First-principles data

| Formula | Symmetry | Case | Theory | Remark | Result |
|---|---|---|---|---|---|
| In2GaAl2P5 | Cm | neutral Al-on-In antisite, 30-atom cell, from the pure elements | PBE+D3(BJ) | doubtful: it includes the strain energy of another functional's geometry | defect formation enthalpy ΔHf -0.8 eV |
| CsRb | - | (010) slab, ~13 Å thick, indexed on the ordered crystal's axes | PBEsol | - | unit-cell edge length a 5.051 Å; b-axis lattice constant 9.159 Å; average nearest-neighbour interatomic distance 4.969 Å; vertical height h between the lowest and highest atoms 8.477 Å |
| tetragonal K4Mg4Sb3As | No. 107 | - | PBEsol | doubtful | hole conductivity effective mass (directional harmonic mean) 0.538 m₀ |
| C54 TiSi2 | Fddd | - | SCAN | - | DOS near EF (about ±0.2 eV) 0.341 states/eV per atom |
| orthorhombic Nb2CN | No. 25 | neutral niobium vacancy (next to 2 C and 4 N), relative to the pure elements, supercell of 32 atoms | PBE | - | defect formation enthalpy ΔHf 3.9 eV |
| monoclinic TiWGa6(010) | No. 12 | thickness t = 7.6 Å | r2SCAN | - | vacuum work function 4.4 eV |
| tetragonal Fe2PBr | No. 99 | nanosheet, 1 layer thick | rev-vdW-DF2 | - | ΔEf 0.0 eV/atom |
| monoclinic Al8Se7S | No. 8 | - | HSE06 | - | calculated largest spacing between adjacent energy levels near the Fermi level 1.888 eV; calculated energy of the lowest unoccupied state relative to the highest occupied state 1.888 eV |